Calculated properties

[rev-vdW-DF2] Sn2PtS6 (#12): effective mass of electrons = 0.44 m_0
[WC] cubic calcium difluoride, +1% uniaxial strain parallel to [111]: effective mass of electrons = 0.55 m_0
[hybrid DFT (HSE06)] Mg3Hg3S4Se2 (P3m1): effective mass of electrons = 0.15 m_0
[DFT (r2SCAN)] C2H8CdN2O4Te2 (#14), external pressure of 8 GPa: effective mass of electrons = 1.15 m_0
[DFT (LDA)] α-elemental boron (#166), +1.6% isotropic strain within the (11-20) plane: effective mass of electrons = 0.70 m_0; vs experiment: unstrained B (β-rhombohedral, R-3m): electron mass = 4.5 m_e
[LDA (VWN)] BaCaBiBr (#166), -4.5% uniaxial strain parallel to [1-100]: effective mass of electrons = 0.20 m_0
[hybrid DFT (HSE06)] Sn3Si2GeN8 (#8): effective mass of electrons = 0.26 m_0
[hybrid DFT (HSE06)] LiCd2InSe4 (#121): effective mass of electrons = 0.17 m_0
[hybrid DFT (HSE06)] GeTiO3 (#99): effective mass of electrons = 0.40 m_0
[PBEsol+D3(BJ)] C14N2H6SeO (#1) (remark: doubtful): effective mass of electrons = 0.51 m_0
[DFT (r2SCAN)] Lu2CN2O2 (#164): effective mass of electrons = 0.62 m_0
[DFT (PBEsol)] Na8Mo2N4SO3 (#1), external pressure of 2.5 GPa: effective mass of electrons = 0.95 m_0
[DFT (r2SCAN)] pyrite-type GeN2 (#205), +1% isotropic strain within the (001) plane: effective mass of electrons = 0.51 m_0
[DFT (r2SCAN)] zinc gallium oxide spinel, +0.5% isotropic strain within the (001) plane: effective mass of electrons = 0.26 m_0
[HSE06+D3(BJ)] C4H4I2ZnN2 (#74), external pressure of 3 GPa: effective mass of electrons = 1.05 m_0
[AK13] CsCl-type strontium monoxide: effective mass of electrons = 0.61 m_0; vs experiment: SrO (Fm-3m): electron mass = 0.77 m_e (polaron, Hall mobility)
[optB88-vdW] Pb2AlNbO6 (#225), +1.2% uniaxial strain parallel to [110]: effective mass of electrons = 0.59 m_0
[DFT (PBEsol)] SbScO3 (#160): effective mass of electrons = 0.59 m_0
[hybrid DFT (HSE06)] orthorhombic indium(II) sulfide: effective mass of electrons = 0.25 m_0; vs experiment: electron mass = 0.4 m_e (orthorhombic)
[r2SCAN+D3(BJ)] CAuClSe (Cmcm): effective mass of electrons = 0.82 m_0
[rev-vdW-DF2] Pd2SnS6 (#12), keeping the Pd2GeS6 lattice: effective mass of electrons = 0.67 m_0
[DFT (LDA)] LiSeAsS (#8), +1% isotropic strain within the (100) plane: effective mass of electrons = 0.08 m_0
[WC] Na3TeF (#221): effective mass of electrons = 0.23 m_0
[DFT (LDA)] Al2Ge2O7 (C2/m), at 9 GPa: effective mass of electrons = 0.38 m_0